With PBE+D3(BJ), we obtain for Sb2Se3 in No. 62 (+2% biaxial strain in the (100) plane, other dimensions held) (remark: doubtful) a mean electron mass of 0.33 electron masses. Experiment gives unstrained Sb2Se3 (Pnma) an electron mass of 2.2 m_e.
With r²SCAN+rVV10, we obtain for Cd4Te3S in No. 8 a mean electron mass of 0.11 electron masses.
With PBE, we obtain for WMoO6 in Amm2 a mean electron mass of 0.47 electron masses.
With PBEsol, we obtain for PbZrBa2O6 in No. 225 (-0.75% biaxial strain in the (111) plane) a mean electron mass of 0.37 electron masses.
Calculations on InB3Al2N6 in No. 8 with LDA yield a mean electron mass of 0.45 electron masses.
Calculations on Al3Sc2BN6 in No. 8 with PBEsol yield a mean electron mass of 1.27 electron masses.
Calculations on MoSSe in P-6m2 (+1% biaxial strain in the (0001) plane) with PBE+D3(BJ) yield a mean electron mass of 0.61 electron masses.
Calculations on cubic AlLaO3 with PBEsol yield a mean electron mass of 0.52 electron masses.
With PBEsol, we obtain for ZnSiN2 in P3m1 a mean electron mass of 0.23 electron masses.
With r²SCAN+D3(BJ), we obtain for scheelite ThGeO4 a mean electron mass of 0.68 electron masses.
With AM05, we obtain for AlPb2SbO6 in No. 123 a mean electron mass of 0.33 electron masses.
With LDA, we obtain for SiGe5N8 in No. 6 a mean electron mass of 0.30 electron masses.
Calculations on ZnPb2F6 in No. 71 with LDA yield a mean electron mass of 0.63 electron masses.
Calculations on ZnSiO3 in Imm2 (+2% biaxial strain in the (010) plane) with GLLB-SC yield a mean electron mass of 0.36 electron masses.
Calculations on SnCl4 in No. 13 (+2.4% biaxial strain in the (001) plane) with PBE+D3(BJ) yield a mean electron mass of 0.82 electron masses.
With PBE, we obtain for Cr2FeKO8 in No. 12 (+1% biaxial strain in the (001) plane) (remark: doubtful) a mean electron mass of 1.15 electron masses.